D022 Al3Ti(112) with 16.4 O atoms per nm², deposited at random and annealed, ensemble average over 2 supercells, each 110 Å² in surface area by LAK + Boltzmann transport (remark: the same calculation in r2SCAN missed its lab check on pure metals) → 1 - p (0 for a specular surface) 0.839, dρ/d(1/t) per surface in the thick-film limit, averaged over transport directions 21.20 μΩ cm nm, surface-scattering contribution to the resistivity–thickness product per surface, thick-film limit, current along [11-1] 25.09 μΩ cm nm, surface-scattering contribution to the resistivity–thickness product per surface, thick-film limit, current along [1-10] 17.30 μΩ cm nm
H-adsorbed OsAl(110) surface in the CsCl structure, 1 H atom per cell, surface unit cell of area 102 Å² by r2SCAN + Boltzmann transport (remark: this method missed its lab check on pure metals; the bare face reconstructs in this cell) → 1 - p (0 for a specular surface) 0.642, dρ/d(1/t) per surface in the thick-film limit, averaged over transport directions 7.03 μΩ cm nm, surface-scattering contribution to the resistivity–thickness product per surface, thick-film limit, current along [001] 3.07 μΩ cm nm, surface-scattering contribution to the resistivity–thickness product per surface, thick-film limit, current along [1-10] 10.98 μΩ cm nm, diffuse electron scattering cross section per defect 6.5 Å², defect contribution to resistivity times film thickness, relative to the clean surface and normalized to 1 defect/nm² 0.71 μΩ cm nm
clean Si-terminated WSi2(001) surface (C11b), cleaved so that the top layer lies 1.32 Å above the next layer, (Si), 1×1 cell by r2SCAN + Boltzmann transport (remark: this method missed its lab check on pure metals) → 1 - p (0 for a specular surface) 0.005, resistivity increase due to surface scattering times film thickness, per surface, for thick films 0.29 μΩ cm nm, non-specularity 1 − p of electron scattering, unrelaxed geometry (0 if specular) 0.005, (ρ − ρ_bulk)·d per surface of a thick film in the fully diffuse limit 55.82 μΩ cm nm
fcc Rh(111) roughened by a compact island of about half a monolayer of its own atoms, surface unit cell of area 100 Å² by PBEsol + Boltzmann transport (remark: the same calculation in r2SCAN missed its lab check) → 1 - p (0 for a specular surface) 0.868, resistivity increase due to surface scattering times film thickness, per surface, for thick films 4.53 μΩ cm nm
CsCl-type IrAl(110) roughened by a two-layer-high mound of about one monolayer of its own atoms, surface unit cell of area 101 Å² by PBEsol + spin-orbit coupling + Boltzmann transport (remark: the same calculation in r2SCAN missed its lab check on pure metals; a wider cell would probably scatter more) → 1 - p (0 for a specular surface) 0.392, dρ/d(1/t) per surface in the thick-film limit, averaged over transport directions 17.00 μΩ cm nm, surface-scattering contribution to the resistivity–thickness product per surface, thick-film limit, current along [001] 14.69 μΩ cm nm, surface-scattering contribution to the resistivity–thickness product per surface, thick-film limit, current along [1-10] 19.22 μΩ cm nm
O-covered RuSi(110) (CsCl structure type), 15.6 O atoms nm⁻², random deposition followed by annealing, ensemble average over 2 supercells, each 96 Å² in surface area by r2SCAN + Boltzmann transport (remark: this method missed its lab check on pure metals; a wider cell would probably scatter more) → 1 - p (0 for a specular surface) 0.641, dρ/d(1/t) per surface in the thick-film limit, averaged over transport directions 21.03 μΩ cm nm, surface-scattering contribution to the resistivity–thickness product per surface, thick-film limit, current along [001] 18.67 μΩ cm nm, surface-scattering contribution to the resistivity–thickness product per surface, thick-film limit, current along [1-10] 23.48 μΩ cm nm
(001) surface of CuAl2 (θ) with one N atom per periodic cell adsorbed on its terminating Al plane, surface unit cell of area 144 Å² by PBEsol + Boltzmann transport (remark: the same calculation in r2SCAN missed its lab check on pure metals) → 1 - p (0 for a specular surface) 0.341, resistivity increase due to surface scattering times film thickness, per surface, for thick films 6.47 μΩ cm nm, diffuse electron scattering cross section per defect 24.3 Å², defect contribution to resistivity times film thickness, relative to the clean surface and normalized to 1 defect/nm² 4.61 μΩ cm nm
NiAl(110) substrate (structure type CsCl) with a thin liquid-quenched Ta film on top, layer loading 26 atoms per square nanometre, mean of 2 model structures, 93 Å² cell in plane by LAK + Boltzmann transport (remark: the same calculation in r2SCAN missed its lab check on pure metals; a learned potential made the layer; so thin a layer can crystallize, which makes the result depend on the cell) → 1 - p (0 for a specular surface) 0.665, dρ/d(1/t) per surface in the thick-film limit, averaged over transport directions 9.25 μΩ cm nm, surface-scattering contribution to the resistivity–thickness product per surface, thick-film limit, current along [001] 5.44 μΩ cm nm, surface-scattering contribution to the resistivity–thickness product per surface, thick-film limit, current along [1-10] 13.08 μΩ cm nm
face-centered cubic Ir(111) with randomly deposited, annealed F at an areal density of 7.8 atoms/nm², ensemble average over 2 supercells, each 102 Å² in surface area by r2SCAN + Boltzmann transport (remark: this method missed its lab check) → 1 - p (0 for a specular surface) 0.818, resistivity increase due to surface scattering times film thickness, per surface, for thick films 4.80 μΩ cm nm
P-3m1 Pt2Al3(01-12) roughened by 0.5 monolayer of its own atoms on random lattice sites, ensemble average over 2 supercells, each 151 Å² in surface area by PBEsol + spin-orbit coupling + Boltzmann transport (remark: the same calculation in r2SCAN missed its lab check on pure metals) → 1 - p (0 for a specular surface) 0.826, dρ/d(1/t) per surface in the thick-film limit, averaged over transport directions 24.67 μΩ cm nm, surface-scattering contribution to the resistivity–thickness product per surface, thick-film limit, current along [2-1-10] 18.71 μΩ cm nm, surface-scattering contribution to the resistivity–thickness product per surface, thick-film limit, current along [01-1-1] 30.66 μΩ cm nm
Al-terminated CsCl-type NiAl(100) with 7.6 H atoms per nm², deposited at random and annealed, ensemble average over 2 supercells, each 131 Å² in surface area by PBEsol + Boltzmann transport (remark: the same calculation in r2SCAN missed its lab check on pure metals) → 1 - p (0 for a specular surface) 0.467, resistivity increase due to surface scattering times film thickness, per surface, for thick films 5.35 μΩ cm nm
HfAl (CrB-type) (001) plane, no roughness or adsorbates, primitive in-plane cell by LAK + Boltzmann transport (remark: the same calculation in r2SCAN missed its lab check on pure metals) → 1 - p (0 for a specular surface) 0.050, dρ/d(1/t) per surface in the thick-film limit, averaged over transport directions 1.12 μΩ cm nm, surface-scattering contribution to the resistivity–thickness product per surface, thick-film limit, current along [100] 0.44 μΩ cm nm, surface-scattering contribution to the resistivity–thickness product per surface, thick-film limit, current along [010] 1.81 μΩ cm nm, non-specularity 1 − p of electron scattering, unrelaxed geometry (0 if specular) 0.087, (ρ − ρ_bulk)·d per surface of a thick film in the fully diffuse limit 22.67 μΩ cm nm
bcc Mo(100) under a graphene monolayer, surface unit cell of area 159 Å² by PBEsol + Boltzmann transport (remark: the same calculation in r2SCAN missed its lab check; the bare face reconstructs in this cell) → 1 - p (0 for a specular surface) 0.716, resistivity increase due to surface scattering times film thickness, per surface, for thick films 8.77 μΩ cm nm
fluorite CoSi2(110) roughened by a half-monolayer strip of its own atoms between two straight steps, steps spaced roughly 15.9 Å apart, supercell area A = 120 Å² by r2SCAN + Boltzmann transport (remark: this method missed its lab check on pure metals; the bare face reconstructs in this cell) → 1 - p (0 for a specular surface) 0.456, dρ/d(1/t) per surface in the thick-film limit, averaged over transport directions 7.90 μΩ cm nm, excess resistivity–thickness product per surface in the thick-film limit, with current along the [1-10] step edges 3.01 μΩ cm nm, thick-film resistivity increase times thickness per surface for current along [001], perpendicular to the steps 12.97 μΩ cm nm
face-centered cubic Cu(100) with randomly deposited, annealed N at an areal density of 4.9 atoms/nm², ensemble average over 2 supercells, each 102 Å² in surface area by r2SCAN + Boltzmann transport (remark: this method missed its lab check; some of the deposited atoms didn't stay) → 1 - p (0 for a specular surface) 0.641, resistivity increase due to surface scattering times film thickness, per surface, for thick films 7.31 μΩ cm nm
D022 Al3Hf(112) with one adsorbed F atom per cell, 116 Å² surface cell by r2SCAN + Boltzmann transport (remark: this method missed its lab check on pure metals) → 1 - p (0 for a specular surface) 0.853, dρ/d(1/t) per surface in the thick-film limit, averaged over transport directions 22.61 μΩ cm nm, surface-scattering contribution to the resistivity–thickness product per surface, thick-film limit, current along [11-1] 27.77 μΩ cm nm, surface-scattering contribution to the resistivity–thickness product per surface, thick-film limit, current along [1-10] 17.46 μΩ cm nm, diffuse electron scattering cross section per defect 17.2 Å², defect contribution to resistivity times film thickness, relative to the clean surface and normalized to 1 defect/nm² 4.57 μΩ cm nm